formula; space group; system; functional; remark; result
InF3(01-12); -; ligand transfer F* + GeCl4 → Cl* + GeFCl3, which hands Cl to a top In atom (originally bonded to 6 F), 1.17 nm² surface cell; r2SCAN+rVV10; this method missed its lab check on barriers; "E(TS) − E(adsorbed state) 0.33 eV; relative energy of the transition state, with the separated reactants as zero -0.26 eV; reverse activation energy from the adsorbed products 0.34 eV; overall barrier height with desorption, max(E_j − E_i) for state j after state i 0.36 eV"
Hf1 O2; Pca2_1, #29; C_O, charge +3, spin 1/2, on the O site with 4 Hf at a mean 2.18 Å, about C1 symmetry, nucleus: O with 1 C at 1.39 Å and 3 Hf at 2.15 to 2.44 Å, 1.39 Å from the atom with the most spin; DD-PBE0 on HSE06 geometries; the electron may be partly the host's own; "a_iso(¹⁷O) -9.74 MHz; ¹⁷O anisotropic hfi parameter (A∥ − a)/2 -16.0 MHz; ¹⁷O quadrupole coupling constant -6.72 MHz; Voronoi spin population of the atom 0.093 electrons"
oxidative addition reaction PtCl2(CO) + H2 → PtH2Cl2(CO) in the gas phase; -; -; transition-state theory with Eckart tunneling on ωB97M-V//ωB97X-D3(BJ); "this method missed its lab check on rates; overstated, as the saddle lies below the reactants; may be far slower at low pressure"; "log10 of the reaction efficiency k/k_coll at 100 °C in the high-pressure limit -1.4; log10 of the reaction efficiency k/k_coll at 200 °C in the high-pressure limit -1.7; log10 of the reaction efficiency k/k_coll at 300 °C in the high-pressure limit -1.8; log10 of the reaction efficiency k/k_coll at 400 °C in the high-pressure limit -2.0"
a-InGaZnO (In:Ga:Zn = 4:1:1); -; "In atom (bonded to 5 O; 3.35 Å from the defect) at interstitial H (charge -1; as a hydroxyl; nearest metals In at 2.3 Å, Zn at 2.4 Å, In at 2.6 Å, In at 2.7 Å and In at 3.4 Å)"; r2SCAN meta-GGA; "not checked against measurements; a learned potential made the glass; it may ionize in a larger cell; metals trap two of the electrons, and in HSE06 such forms are almost never as stable as charge +1; includes a lasting rearrangement of the glass; without the cell's charged background, about 0.2 eV higher per unit of positive charge; with the core hole its sign may differ"; "In 1s binding energy shift without final-state effects, relative to the In average in the defect-free film 0.23 eV; initial-state contribution to the In 1s binding energy shift, referenced to the same atom with no defect present 0.01 eV"
freestanding ZrO2 membrane with (001) faces and 2 cation layers, derived from the polar oIII polymorph (Pca2_1); -; polar along c, each face carrying 2 H2O per 27 Å² cell, with 1 H⁺ fewer on the positive face and 1 more on the negative face; one-shot HSE06 on r2SCAN+rVV10 orbitals and geometries; "not checked against measurements; rough, as the bare film leaves this phase"; ΔE_ads per cell for H2O on the clean film (negative for exothermic adsorption) -4.182 eV
Ba-substituted polar orthorhombic ZrO2 with Ba on 9.38% of cation sites and 4.69% of the O sites vacant to compensate it; -; unstressed, one Zr29Ba3O61 special quasi-random structure, single-domain, long axis labelled 1, positive 3 along the polarization relative to the fluorite parent phase; HSE06 hybrid DFT; "not checked against measurements; the polar phase is strongly distorted"; "d33 -2.0 pm/V; d31 0.7 pm/V; d32 -3.1 pm/V; d15 5.4 pm/V; d24 5.9 pm/V; effective d33,f of a film clamped by its substrate, along c -2.72 pm/V"
gaseous C2F5CH2OH⁺; -; doublet, cation of: 2,2,3,3,3-pentafluoro-1-propanol; ωB97X-D3(BJ); -; ZPVE 1.872 eV
amorphous InGaZnO4; -; "O atom (bonded to 1 In, 1 Ga and 2 Zn; 3.57 Å from the defect) at interstitial H (charge -1; as H on metal; nearest metals Zn at 1.7 Å, Zn at 1.7 Å, Ga at 2.8 Å, Zn at 3.4 Å and Ga at 3.5 Å)"; HSE06 on r2SCAN geometries; "such values missed their lab check; a learned potential made the glass; usually not the lowest form at this charge; includes a lasting rearrangement of the glass"; oxygen-17 quadrupolar coupling C_Q 3.02 MHz
Ru(0001), with a quarter layer of O in hcp hollows (2×2); -; "surface Ru atom (bonded to 9 Ru, and to I of the adsorbate; 1.2 Å below the adsorbate-free surface's top heavy atom; one of 5 alike) beside reacted TiI4 (split into ITi (on O and Ru) and 3 × I (on Ru)), coverage 0.99 per nm²"; r2SCAN on r2SCAN+rVV10 geometries; other products may be lower; "net Bader charge of the ruthenium atom in the ground state 0.09 e; Bader charge of Ru with the core hole (hole charge included) -0.21 e; difference between the highest and lowest initial-state Ru 3d5/2 shifts of like atoms 0.18 eV"
Ga-substituted m-phase Hf0.5Zr0.5O2 (P21/c) with a Ga cation fraction of 6.25% and a compensating O-vacancy fraction of 1.56%; -; on a (111) polar-phase template at +2% epitaxial strain, in its own energetically favored orientation, one Hf15Zr15Ga2O63 quasirandom configuration; r2SCAN+rVV10; -; "density ρ 8.077 g/cm³; effective polar vibrational mode frequency 309 cm-1"
gaseous NbPhF4; -; -; PBE0-D3(BJ); -; "dipole moment of the molecule, μ 3.00 D; highest occupied molecular orbital (HOMO) energy -7.91 eV; calculated frontier orbital energy gap 4.97 eV; ZPE 262.4 kJ/mol; S°_298 435 J/(mol K); harmonic frequency of the mode with the highest IR intensity 724 cm-1"
surface reaction Al(C2H5)3Cl* → Al(C2H5)3* + Cl* on the Al-terminated γ-TiAl(110) surface; -; -; RPBE//rev-vdW-DF2; this method puts whole depositions too far uphill; reaction energy for separately adsorbed reactants and products 0.33 eV